Computed values

At the HSE06 level, Ti3Bi (space group I4/mcm) shows a density of states within about 0.4 eV of the Fermi level of 0.710 states/eV per atom.

At the MACE-MPA-0 (machine-learned potential) level, Mn substituting for Fe in YFeIrSi2 (space group I-4m2) (1 in 5) shows a substitution energy of 0.12 eV.

At the HSE06 level, the (110) surface of Pd4P (space group I41/a) (5.4 Å film) shows a work function of 4.59 eV.

According to vdW-DF-C09, BaCa2Mg2In2 (space group R-3m) has a density of states within about 0.4 eV of the Fermi level of 0.609 states/eV per atom.

According to vdW-DF, the (010) surface of Hf3Ni2Zn9 (space group Immm) (9.1 Å film) (remark: doubtful: it includes the strain energy of another functional's geometry) has a surface energy of 1.56 J/m2.

At the PBEsol level, the (100) surface plane of HfRuNiSi2 (space group I-4m2) (3.8 Å film) shows a density of states within about 0.2 eV of the Fermi level of 0.434 states/eV per atom.

According to r2SCAN, FeRu3Ga4 (space group P4/mmm) has a density of states within about 0.4 eV of the Fermi level of 0.629 states/eV per atom and a largest spin moment on one atom of 2.483 μB.

At the PBEsol level, YIrZn (space group Cmcm) shows a formation energy of -0.64 eV/atom.

According to PBEsol, the (001) surface plane of Sc2GaSn3 (space group I4_1/amd) (22.6 Å film) has a work function of 4.09 eV.

At the WC level, the (101) surface of LaCoSb2 (space group P4/nmm) (11.9 Å film) shows a density of states within about 0.2 eV of the Fermi level of 0.611 states/eV per atom, a spin polarisation near the Fermi level of 2.35 % and a largest spin moment on one atom of 0.978 μB.

According to PBEsol, the (100) surface plane of WSnF5 (space group C2/c) (8.4 Å film) has a work function of 4.10 eV.

According to LDA, ordered AgInS0.5TeSe0.5 (space group C2) (remark: doubtful: it includes the strain energy of another functional's geometry) has a formation energy of -0.27 eV/atom.

At the r2SCAN level, Ti4NiGaN2 (space group P-6m2) shows a calculated band gap of 0.00 eV.

According to HSE06, the N_O defect (site 3 of 3) in Sc6O5 (space group C2/m) (1 in 15) has a density of states within about 0.4 eV of the Fermi level of 0.364 states/eV per atom.

According to PBEsol, the (100) surface plane of Hf2Ga2Al (space group Fdd2) (4.7 Å film) has a work function of 4.17 eV.

At the MACE-MPA-0 (machine-learned potential) level, the neutral Vac_O defect (next to 3 Mg and 1 Sn) in ordered Mg1.5Zn0.5SnO4 (space group Imm2) (28-atom cell, from the pure elements) shows a formation energy of 5.17 eV.

At the r2SCAN level, a neutral Mo-on-Hf antisite in HfMoFe4 (space group F-43m) (24-atom cell, from the pure elements) (remark: doubtful) shows a formation energy of 0.85 eV.

According to PBEsol+SOC, V substituting for Ti in a sheet of TiBr2 (25% V) (remark: doubtful: the cell's symmetry or starting geometry may have kept it from a lower structure) has a net spin moment of the cell of 2.999 μB and a largest spin moment on one atom of 2.191 μB.

According to HSE06, the B_O defect in pyrite-type MgO2 (1 in 32) (remark: doubtful: it includes the strain energy of another functional's geometry) has a substitution energy of 4.38 eV.

At the r2SCAN level, the (001) surface plane of AgAl (space group Fd-3m) (8.0 Å film) shows a mean distance to the nearest neighbour of 2.797 Å, a distance between the film's outermost nuclei of 6.056 Å and a shortest distance between two atoms of 2.771 Å.

At the SevenNet-0 (machine-learned potential) level, TiAu8 (space group I4/mmm) shows an elastic constant C44 of 11.17 GPa, a highest zone-centre vibration of the computed cell of 126.6 cm⁻¹, a Poisson's ratio (Hill average) of 0.463, a longitudinal speed of sound in a polycrystal of 3.036 km/s, a transverse speed of sound in a polycrystal of 0.795 km/s and an elastic Debye temperature of 103.5 K.

At the r2SCAN+D3(BJ) level, the Bi_Te defect in MgTe (space group R-3m) (1 in 14) shows a substitution energy of 2.54 eV.

At the PBEsol level, the neutral Cd_Ga defect in CuCd2GaS4 (space group Cm) (32-atom cell) (remark: doubtful) shows a net spin moment of the cell of 0.167 μB and a largest spin moment on one atom of 0.041 μB.

At the HSEsol level, the (110) surface of stishovite (SiO2) (space group P42/mnm) (8.9 Å film) shows an ionization energy of 9.03 eV. Experiment gives SiO2 (amorphous) an ionisation energy of 9.4 eV.

At the HSE06 level, the (100) surface of Cu2GeSe3 (space group Cmc21) (11.7 Å film) shows a calculated smallest direct gap of 1.374 eV. Experiment gives bulk Cu2GeSe3 (Imm2) a band gap of 0.8 eV (thermal gap).

According to HSE06, the (101) surface plane of Ag6Al (space group I4/mmm) (8.7 Å film) (remark: doubtful: it includes the strain energy of another functional's geometry) has a surface energy of 0.94 J/m2.

According to rev-vdW-DF2, the neutral Vac_B defect in Nb5B2As (space group Fmmm) (32-atom cell) has a density of states within about 0.4 eV of the Fermi level of 0.438 states/eV per atom.

According to EAM (force field), TiMo8 (space group I4/mmm) has a bulk modulus of 239 GPa.

According to r2SCAN, the neutral Vac_Si defect (site 2 of 5) in Si5C7 (space group Pmm2) (48-atom cell, Si-rich) has a formation energy of -1.01 eV.

At the PBEsol level, Ta substituting for Po in Cs2PoI6 (space group Fm-3m) (1 in 4) (remark: doubtful: the moment doesn't fit the electron count, so bands are partly filled on this k-mesh) shows a calculated widest gap near the Fermi level of 1.218 eV and a calculated gap between filled and empty levels of 0.000 eV.

At the HSE06 level, the Zr_Ti defect in TiRhCuSn (space group F-43m) (1 in 8) shows a calculated widest gap near the Fermi level of 0.266 eV and a calculated gap between filled and empty levels of 0.266 eV.

According to r2SCAN, the (100) surface of Fe5O8 (space group C2/m) (14.3 Å film) has a surface energy of 1.14 J/m2.